| compound | space group | case | method | result |
|---|---|---|---|---|
| Ca2WTeO8 | I-4 | -1% biaxial strain in the (100) plane | MACE-MPA-0 (machine-learned potential) | energy difference ΔE with respect to the unstrained lattice 0.658 meV/atom; average in-plane stress (tensile positive) -0.677 GPa |
| ThSbTe | P4/nmm | -1% biaxial strain in the (100) plane | r2SCAN | energy difference ΔE with respect to the unstrained lattice 2.130 meV/atom; average in-plane stress (tensile positive) -1.120 GPa |
| NaO | P-62m | -1.6% biaxial strain in the (11-20) plane | LDA | energy difference ΔE with respect to the unstrained lattice 2.613 meV/atom; average in-plane stress (tensile positive) -2.412 GPa |
| GaAl4As5 | R3m | +1.2% uniaxial strain along [0001] | LDA | energy difference ΔE with respect to the unstrained lattice 1.355 meV/atom; longitudinal stress in uniaxial tension (+) or compression (−) 1.600 GPa |